DFT results

With r2SCAN+rVV10, we obtain for C<sub>22</sub>H<sub>22</sub>O<sub>4</sub> [P-1] a bulk over shear modulus of 2.59, a longitudinal sound speed of 3.90 km/s, a transverse sound speed of 1.97 km/s, a mean sound speed of 2.21 km/s, a Debye temperature of 319 K and a minimum lattice thermal conductivity of 1.0 W/(m K). With r2SCAN, we obtain for ZrTaGaC [P-6m2] (remark: metallic, and in good metals electrons carry most of the heat) a bulk over shear modulus of 1.64, a longitudinal sound speed of 5.74 km/s, a transverse sound speed of 3.33 km/s, a mean sound speed of 3.69 km/s, a Debye temperature of 442 K and a minimum lattice thermal conductivity of 1.1 W/(m K). Calculations on Sc<sub>6</sub>NiSb<sub>2</sub> [P-62m] with r2SCAN (remark: metallic, and in good metals electrons carry most of the heat) yield a bulk over shear modulus of 1.68, a longitudinal sound speed of 5.42 km/s, a transverse sound speed of 3.12 km/s, a mean sound speed of 3.47 km/s, a Debye temperature of 369 K and a minimum lattice thermal conductivity of 0.83 W/(m K). With r2SCAN, we obtain for PtIn [C2/m] (remark: metallic, and in good metals electrons carry most of the heat) a bulk over shear modulus of 3.02, a longitudinal sound speed of 3.93 km/s, a transverse sound speed of 1.89 km/s, a mean sound speed of 2.12 km/s, a Debye temperature of 237 K and a minimum lattice thermal conductivity of 0.61 W/(m K). Calculations on Ca9Sn3N2 [P-3m1] with r2SCAN (remark: metallic, and in good metals electrons carry most of the heat) yield a bulk over shear modulus of 1.56, a longitudinal sound speed of 4.88 km/s, a transverse sound speed of 2.87 km/s, a mean sound speed of 3.19 km/s, a Debye temperature of 321 K and a minimum lattice thermal conductivity of 0.68 W/(m K). Calculations on Sc<sub>9</sub>HfZr<sub>2</sub> [P4/mmm] with r2SCAN (remark: metallic, and in good metals electrons carry most of the heat) yield a bulk over shear modulus of 2.19, a longitudinal sound speed of 4.78 km/s, a transverse sound speed of 2.55 km/s, a mean sound speed of 2.84 km/s, a Debye temperature of 293 K and a minimum lattice thermal conductivity of 0.66 W/(m K). Calculations on Ni<sub>12</sub>SiSb<sub>3</sub> [P4/mmm] with r2SCAN (remark: metallic, and in good metals electrons carry most of the heat) yield a bulk over shear modulus of 2.62, a longitudinal sound speed of 5.60 km/s, a transverse sound speed of 2.82 km/s, a mean sound speed of 3.16 km/s, a Debye temperature of 411 K and a minimum lattice thermal conductivity of 1.2 W/(m K). Calculations on MgNiFe4O8 [C2/m] with r2SCAN+U yield a bulk over shear modulus of 2.41, a longitudinal sound speed of 7.76 km/s, a transverse sound speed of 4.01 km/s, a mean sound speed of 4.49 km/s, a Debye temperature of 611 K and a minimum lattice thermal conductivity of 1.8 W/(m K).